Simulation summary

Task: estimate the HSE06@PBE result for Pb₃SSe₂ [#164].
Answer: theoretical electronic band gap 0.56 eV